{"formula": "BeP2O4F4", "sg": "No. 5", "xc": "r²SCAN", "cell volume per atom [A^3/atom]": 13.6}
{"formula": "InScRb2F6", "sg": "No. 225", "xc": "r2SCAN with spin-orbit coupling", "VB-edge spin splitting Δv from r2SCAN [meV]": 0.000, "αR (VBM, r2SCAN) [eV Å]": 0.00, "CBM spin splitting (r2SCAN) [meV]": 0.000, "Rashba coupling strength αR at the bottom of the conduction band in r2SCAN [eV Å]": 0.00, "ΔE_valley (VBM, r2SCAN) [meV]": 0.000}